Simulation summary

Sc₇Y₃ [C2/m]
functional: r2SCAN
electron population outside the atomic regions per formula unit: 0.25

Ir₂LaSi₂N [I4/mmm]
functional: r2SCAN
elastic stiffness constant C11: 304 GPa
elastic stiffness constant C12: 155 GPa
elastic stiffness constant C13: 128 GPa
elastic stiffness constant C33: 395 GPa
elastic stiffness constant C44: 87.3 GPa
elastic stiffness constant C66: 135 GPa

AlBa₃P₃ [Cmce]
functional: r²SCAN with spin–orbit coupling
SOC-corrected r2SCAN band gap: 0.94 eV

Bi₂Sr₆PN [P2₁/c]
functional: r²SCAN+rVV10
V_zz(Bi): 11.9 ×10²¹ V/m²
electric field gradient asymmetry η at the bismuth nucleus: 0.77
magnitude of the Bi quadrupole coupling constant: 121 MHz
max. NQR freq. (Bi): 19.2 MHz
V_zz(P): 0.46 ×10²¹ V/m²
electric field gradient asymmetry η at the phosphorus nucleus: 0.92

Rb2SnBr3Cl [Immm]
functional: r²SCAN+rVV10
splitting of the top two valence bands: 2.42 eV

NaAc5S8 [I-4]
functional: r²SCAN+rVV10 shifted to the HSE06 gap
RI (long-wavelength limit): 2.44
high-frequency relative permittivity: 5.94
n at 589 nm: 2.56
long-wavelength birefringence: 0.015
Δn at 589 nm: 0.016
Abbe number (ν_d): 15

TmCsS₂ [R-3m]
functional: r²SCAN+rVV10
in-plane (ab) hole effective mass: 0.65 m_e
hole effective mass along [001]: 4.9 m_e

Pd₃BaAsP [Cmcm]
functional: r2SCAN
bare conduction-electron plasma energy E_p: 3.01 eV
lowest bare plasma energy over all polarisations: 2.08 eV
lowest volume plasmon energy E_p: 11.35 eV
solar absorptivity of the opaque material: 55 %
visible transmittance T_vis at a film thickness of 10 nm: 35 %
width of the energy range where the principal components of Re ε differ in sign: 0.00 eV

C₁₆H₁₂CoO₆ [P2₁/c]
functional: r²SCAN+rVV10
elastic stiffness constant C11: 127 GPa
elastic stiffness constant C12: 27.4 GPa
elastic stiffness constant C13: 48.1 GPa
elastic stiffness constant C22: 24.9 GPa
elastic stiffness constant C23: 24.3 GPa
elastic stiffness constant C33: 43.0 GPa

Hf3Ni2Si3 [Cmcm]
functional: r2SCAN
d_NN(Ni–Si): 2.26 Å
d_NN(Hf–Si): 2.70 Å

NiFeS4 [P21/c]
functional: r2SCAN
elastic stiffness constant C11: 271 GPa
elastic stiffness constant C12: 31.0 GPa
elastic stiffness constant C13: 33.5 GPa
elastic stiffness constant C22: 281 GPa
elastic stiffness constant C23: 38.9 GPa
elastic stiffness constant C33: 287 GPa

RuSc₃C₄ [Immm]
functional: r2SCAN
Re(ε) at 633 nm: 7.0
imaginary part of the dielectric constant at a wavelength of 633 nm: 14